DFT results

[PBEsol] Li3CeSb2 [P-3m1], (10-10) surface, 15.7 Å film: mean distance to the nearest neighbour = 2.781 Å, distance between the film's outermost nuclei = 14.71 Å, shortest distance between two atoms = 2.660 Å
[optB88-vdW] tetragonal IrRuSnTi [#119], neutral Ru_{Sn}, 32-atom supercell, referenced to the pure elements (remark: doubtful: it includes the strain energy of another functional's geometry): formation energy = 0.7 eV
[r2SCAN] Ba4Bi2O [P21/m], neutral Cu interstitial, 28-atom cell, from the pure elements (remark: doubtful): formation energy = 1.4 eV
[PBEsol] rhombohedral BaCuGa4Pt2(10-10) [#166], d_slab = 3.7 Å: surface energy = 1.1 J/m2